According to rev-vdW-DF2, the reaction Rh(acac)(cod)* → Rh(cod)* + acac* on Rh(100) (acac: acetylacetonate, cod: 1,5-cyclooctadiene) (remark: this method puts whole depositions too far uphill) has a Δ_rE for separately adsorbed species of -0.29 eV. At the r2SCAN level, an O atom (bonded to 3 In and 1 Zn; 3.10 Å from the defect) at an O vacancy holding one H (charge +1; as H on metal; the missing O was bonded to 1 In and 2 Zn; nearest metals Zn at 1.8 Å, Zn at 1.9 Å, In at 2.0 Å, In at 3.2 Å and In at 3.7 Å) in amorphous In-Zn oxide (In:Zn = 5:1) (remark: not checked against measurements; a learned potential made the glass; without the cell's charged background, about 0.2 eV higher per unit of positive charge; with the core hole its sign may differ) shows an O 1s binding energy shift without final-state effects, relative to the O average in the defect-free film of 0.10 eV and an initial-state ΔBE(O 1s) vs. the same atom without the defect of -0.02 eV. According to HSE06 ΔSCF, a C atom (bonded to 1 P at 1.80 Å and 3 Si at 1.91 to 1.92 Å; bonded to the added P; 1.4 Å into the 4H-SiC from the interface at the Si face (0001) of 4H-SiC) at a Si dangling bond (backed by three C) with P in place of the Si (charge +1; spin moment 1 μB; 0.9 Å into the 4H-SiC from the interface at the Si face (0001) of 4H-SiC) in a stack of SiO2 on the polar faces of 4H-SiC (remark: atoms' shifts narrowly missed their lab check; one small model of the interface; the mean of any spin-split line) has a C 1s binding energy shift with respect to the average in the interior of defect-free 4H-SiC of 1.34 eV. According to r²SCAN molecular dynamics, one impact of a neutral 25 eV Ar atom on monoclinic HfO2(-111) hydroxylated with 2.3 nm⁻² terminal OH and 2.3 nm⁻² bridging OH (θ_i = 0°, b = 0.89 Å from O at −1.8 Å and 1.97 Å from O at −1.3 Å relative to the top, T_slab = 0 K) (remark: the total energy wasn't well conserved; one trajectory, not a mean) has a final kinetic energy E_k of the atoms left behind after a 543 fs simulation of 6.14 eV, a ΔPE at the last time step (543 fs) of 6.35 eV and an energy dissipated by the damping representing the surrounding solid by the end of the 543 fs run of 11.48 eV. At the DD-RSH-CAM level, nitrogen in an interstitial position (N_i) in 2H-MoS2 (space group P63/mmc, no. 194) (remark: a lower state may be missing; this method missed its lab check) shows a charge-state transition level (0/−) under the CBM of 0.71 eV. According to optB86b-vdW on r²SCAN geometries, vacancy-mediated rhenium diffusion in Pd2Si (space group P-62m, no. 189) (substitutional on the Pd site, paired with V_Pd) (remark: not checked against measurements; activation energies built on it missed their lab check) has an energy barrier for migration parallel to [001] of 1.53 eV, an upper bound on the barrier to 3D long-range migration, E_m of 1.84 eV and a highest transition-state energy among the impurity hops, referenced to the ground-state impurity–vacancy complex of 1.53 eV. At the HSE06 level, the carbon–germanium complex (C_Al–Ge_Al) in α-Al2O3 (space group R-3c, no. 167) (charge -1, spin 1/2, about C3 symmetry, nucleus: Al with 6 O at 1.84 to 1.98 Å, 3.1 Å from the atom with the most spin, mean of 3 alike) (remark: this charge is never the stable one) shows a quadrupole coupling constant C_Q(²⁷Al) of 3.93 MHz, an electric field gradient asymmetry parameter of 0.61 and a N↑ − N↓ in the atom's Voronoi cell of 0.002 electrons. According to r2SCAN, a Ga atom (bonded to 4 O; 3.16 Å from the defect) at an O vacancy (charge +2; the missing O was bonded to 1 Ga and 3 Zn; nearest metals Zn at 2.5 Å, Zn at 2.7 Å, Zn at 2.8 Å, Zn at 2.9 Å and Ga at 3.0 Å) in amorphous Ga-Zn-O with Ga:Zn = 1:2 (remark: not checked against measurements; a learned potential made the glass; includes a lasting rearrangement of the glass; without the cell's charged background, about 0.2 eV higher per unit of positive charge; with the core hole its sign may differ) has a Ga 1s binding energy shift without final-state effects, relative to the Ga average in the defect-free film of -0.40 eV and an initial-state ΔBE(Ga 1s) vs. the same atom without the defect of -0.43 eV.